Computed values

[r2SCAN] amorphous In-Zn-O with In:Zn = 1:5, O atom (bonded to 1 In and 3 Zn; 2.46 Å from the defect) at an O vacancy (charge +2; the missing O was bonded to 2 In and 2 Zn; nearest metals In at 1.8 Å, Zn at 2.2 Å, Zn at 2.5 Å, In at 2.9 Å and Zn at 3.2 Å) (remark: such values missed their lab check; a learned potential made the glass): quadrupole coupling C_Q of ¹⁷O = -2.52 MHz, field-gradient asymmetry η = 0.24
[ωB97M-V/SMD//B3LYP-D4 with no outer waters] complex formation in water (C₂H₃O₃⁻ + [In(H₂O)₆]³⁺ ⇌ [In(C₂H₃O₃)(H₂O)₄]²⁺ + 2 H₂O), ligand, in any protonation state: glycolate (remark: this method missed its lab check; the method's mean absolute error on like measurements is 8.1 log units): log10 of the binding constant at 25 °C = 10.0, standard Gibbs energy of reaction at 25 °C = -57.2 kJ/mol
[r2SCAN+rVV10] Mo(110) (clean surface), surface Mo atom (bonded to 10 Mo, and to C of the adsorbate; level with the adsorbate-free surface's top heavy atom) beside intact adsorbed CO, surface coverage 0.89 nm⁻²: shortest bond length Mo-Mo = 2.69 Å, longest bond length Mo-Mo = 3.16 Å, bond length Mo-C (to the adsorbate) = 1.96 Å
[r2SCAN+rVV10] unsupported 12-cation-layer HfO₂ (1̄01) slab cleaved from the monoclinic P21/c phase, clean surface (remark: not checked against measurements): surface energy (mean of both faces) = 1.9 J/m2, energy relative to the bulk monoclinic (P21/c) phase = 333.8 meV per cation, magnitude of the difference between its faces' vacuum levels = 0.00 eV
[ωB97M-V//ωB97X-D3(BJ)] gaseous Nb(OEt)3, name: triethoxoniobium (remark: the ion is at best metastable): Nb 4d share of the extra electron's orbital in the relaxed anion = 49 %, Nb 5s share of the extra electron's orbital in the relaxed anion = 45 %, root-mean-square radius of the extra electron's orbital in the relaxed anion = 2.3 Å
[ωB97M-V/SMD//B3LYP-D4 with 12 explicit outer waters] aqueous equilibrium [Ni(H2O)6]²⁺ + C2H4O7P2⁴⁻ ⇌ [Ni(C2H4O7P2)(H2O)4]²⁻ + 2 H2O, ligand, in any protonation state: 1-hydroxyethane-1,1-diphosphonate (remark: this method missed its lab check; the method's mean absolute error on like measurements is 1.8 log units): log10 of the binding constant at 25 °C = 12.8, standard Gibbs energy of reaction at 25 °C = -73.3 kJ/mol
[rev-vdW-DF2] dissociation of adsorbed SiClCH₃ into adsorbed CH₃ and SiCl on the Si-terminated NbSi₂(101̄2) surface (remark: the surface itself rearranges): C-Si distance in the transition state (breaking bond) = 2.54 Å, magnitude of the transition state's imaginary frequency (rigid slab) = 197 cm-1, net Bader charge on the adsorbate in the transition state = -0.59 e, zero-point correction to the forward barrier = -0.06 eV
[r2SCAN+rVV10//rev-vdW-DF2] reaction Ir(Me-amd)(CO)* → Ir(CO)* + Me-amd* on Al/Ir-terminated IrAl(110), Me-amd: N,N'-dimethylacetamidinate (remark: this method puts whole depositions too far uphill): reaction energy (each species adsorbed separately) = 0.51 eV
[ωB97M-V with measured sublimation enthalpies and rev-vdW-DF2's formation energy of the solid] the reaction TiCl4(g) + 5/2 SiH4(g) → TiSi2(s) + 1/2 SiCl2(g) + 7/2 H2(g) + 3 HCl(g) (remark: this method missed its lab check): reaction enthalpy at 298 K = 1.59 eV
[r2SCAN] amorphous In-Ga-Zn oxide (In:Ga:Zn = 1:3:2), O atom (bonded to 1 In, 2 Ga and 1 Zn; 2.93 Å from the defect) at an O vacancy (charge 0; the missing O was bonded to 1 In, 1 Ga and 1 Zn; nearest metals Ga at 1.4 Å, Zn at 1.6 Å, In at 2.4 Å, Ga at 3.1 Å and In at 3.4 Å) (remark: not checked against measurements; a learned potential made the glass; with the core hole its sign may differ): initial-state O 1s binding-energy shift (relative to its element's mean in the defect-free film) = 0.06 eV, initial-state O 1s binding-energy shift (relative to the same atom without the defect) = 0.10 eV
[r2SCAN] InGaZnO₄ quenched into the amorphous state at 270 K ps⁻¹, O atom (bonded to 1 In, 1 Ga and 1 Zn; 2.78 Å from the defect) at interstitial H (charge -1; as H on metal; nearest metals Ga at 1.7 Å, Ga at 1.8 Å, Ga at 2.5 Å, In at 2.8 Å and Ga at 3.2 Å) (remark: not checked against measurements; a learned potential made the glass; usually not the lowest form at this charge; includes a lasting rearrangement of the glass; without the cell's charged background, about 0.2 eV higher per unit of positive charge; with the core hole its sign may differ): initial-state O 1s binding-energy shift (relative to its element's mean in the defect-free film) = 0.16 eV, initial-state O 1s binding-energy shift (relative to the same atom without the defect) = 0.13 eV
[G₀W₀@r2SCAN + r2SCAN+rVV10 relaxation energies] 2H-tungsten disulfide (P6₃/mmc), point defect Cu_W (remark: less sure for a partly filled d or f shell; a lower state may be missing; not converged with the cell's size; not checked against measurements): transition level above valence band (-1/-2) = 1.16 eV